Calculated properties

[RPBE] SiH3Cl adsorbate on a clean TiSi2(001) substrate (C54 phase), coverage 0.64 per nm², intact (remark: the thin slab distorts; the surface is metastable, as it has a lower form; at best metastable, as a reacted form is lower in r2SCAN+rVV10): d_min(Si_ads-Ti_surf) = 2.63 Å